Crystal, Method, Total magnetic moment per atom [μB/atom], observed
hexagonal Fe₃Ge, r²SCAN, 1.91, saturation moment per atom = 1.65 μB (ε (hexagonal))